{"compound": "surface reaction NH3_ads → NH2_ads + H_ads on Mo(110) with 1.7 × 10¹⁴ cm⁻² of preadsorbed C6H6", "system": "lateral cell area: 1.75 nm²", "method": "rev-vdW-DF2", "remark": "this method missed its lab check on clean surfaces' barriers; the clean surface's cell may differ in width", "coverage-induced shift of the transition-state energy from its clean-surface value, both relative to the gas phase [eV]": 0.15}
{"compound": "wurtzite Al0.67Sc0.33N with La on 8.33% of the cation sites", "system": "(0001) film at -2% biaxial strain, one quasi-random Al28Sc16La4N48 cell", "method": "r²SCAN", "remark": "the same calculation in r2SCAN+rVV10 missed its lab check", "electromechanical coupling factor kt² [%]": 10.1}
{"compound": "short-circuited TaN(110)/Hf0.5Zr0.5O2(001)/TaN(110) capacitor with a ferroelectric Pca2_1 film", "system": "t_FE = 8 cation layers, ordered cations, B1-TaN strained to the FE lattice, abrupt monodomain model, P vs. cubic fluorite", "method": "r2SCAN+rVV10", "remark": "not checked against measurements", "out-of-plane electric field in the film (negative when opposite to the polarization) [MV/cm]": -3.8}
{"compound": "YPtP", "space_group": "P-6m2", "system": "r²SCAN geometry", "method": "HSE06 + Boltzmann transport with a constant mean free path", "remark": "the same calculation in r2SCAN missed its lab check", "Hall carrier concentration n_H at 295 K (from the magnitude of the mean R_H) [×10²² cm⁻³]": 1.81, "carrier Hall mobility normalised to a mean free path of 1 nm at 295 K [cm2/V·s]": 1.87}
{"compound": "atomic O on the W(110) surface", "system": "1.8 O atoms/nm², most stable site", "method": "r2SCAN+rVV10 on rescaled rev-vdW-DF2 geometries", "remark": "the same calculation in rev-vdW-DF2 missed its lab check on pure metals", "E_ads(O) vs. H2O(g) − H2(g) (exothermic if < 0) [eV]": -2.01}
{"compound": "(110) face of copper with one germanium atom incorporated substitutionally in its first atomic layer", "method": "r2SCAN+rVV10 on rescaled rev-vdW-DF2 geometries", "remark": "the same calculation in rev-vdW-DF2 missed its lab check on pure metals", "substitutional formation energy E_form (Ge supplied by solid germanium, Cu removed to solid copper) [eV]": -0.83, "segregation energy relative to the equivalent site 3.7 Å below the surface (negative if this site is favored) [eV]": -0.86}
{"compound": "layered hexagonal (held flat) Al0.75Sc0.25N with Lu on 2.08% of the cation sites", "system": "stress-free, one quasi-random Al35Sc12LuN48 cell", "method": "HSE06 on r2SCAN+rVV10 geometries", "remark": "not checked against measurements", "energy relative to the wurtzite phase [meV per formula unit]": 111.7}
{"compound": "polar o-phase HfO2 with Ce on 12.5% of cation sites, the dopants occupying neighbouring cation planes one after another, perpendicular to the Pca2_1 c axis", "system": "zero stress, Hf28Ce4O64 supercell, single domain, axis 1 ∥ long axis, axis 3 ∥ P (fluorite reference)", "method": "HSE", "remark": "not checked against measurements", "e33 [C/m2]": -1.36, "e31 [C/m2]": -1.80, "e32 [C/m2]": -1.51, "e15 [C/m2]": -0.25, "e24 [C/m2]": 0.51}